Computed values

Task: estimate the r2SCAN+rVV10 result for ZnGe4Se5 (R3m, No. 160).
Answer: heat of formation -0.28 eV/atom

Q: What does DFT (r2SCAN) give for vanadium cobalt boride (VCoB3) (Cmcm, No. 63)?
A: The heat of formation is -0.60 eV/atom.

Q: What does DFT (r2SCAN) give for GeTeO5 (C2/c, No. 15)?
A: The heat of formation is -1.28 eV/atom.

Task: estimate the DFT (r2SCAN) result for calcium aluminum antimonide (Ca5Al2Sb6) (Pbam, No. 55).
Answer: heat of formation -0.95 eV/atom

Task: estimate the r2SCAN+rVV10 result for NaCdBSe3 (Cc, No. 9).
Answer: heat of formation -0.65 eV/atom

Task: estimate the hybrid DFT (HSE06) result for PdTi3O7 (P21/m).
Answer: heat of formation -2.62 eV/atom

Task: estimate the r2SCAN+rVV10 result for BeIrSbSe2 (Pca21, No. 29).
Answer: heat of formation -0.64 eV/atom

Task: estimate the DFT (r2SCAN) result for RuAs (ruthenium monoarsenide) (Pnma, No. 62).
Answer: heat of formation -0.31 eV/atom

Task: estimate the hybrid DFT (HSE06) result for Si (elemental silicon).
Answer: heat of formation 0.00 eV/atom

Task: estimate the r2SCAN+rVV10 result for AgBS2 (I-42d, No. 122).
Answer: heat of formation -0.34 eV/atom

Task: estimate the r2SCAN+rVV10 result for LaCuPO (P4/nmm).
Answer: heat of formation -1.98 eV/atom

Q: What does r2SCAN+rVV10 give for copper aluminum telluride (Cu5AlTe4) (I-42m, No. 121)?
A: The heat of formation is -0.04 eV/atom.